At the rev-vdW-DF2 level, CCHCHC on O/Rh(211) at an O precoverage of 16.9 atoms/nm² (1.07 nm² cell) (remark: the surface itself rearranges; the layer rearranges into a higher form than its reference, and a lower one may exist; an adsorbed state may be short-lived; the layer has a lower arrangement that the search missed; may include a further rebuilding of the surface; the layer is metastable) shows a closest C(ads)–Rh(surf) contact of 1.96 Å, a longest C–C bond in the adsorbed species of 1.45 Å and a carbon–hydrogen bond length in the adsorbate of 1.09 Å.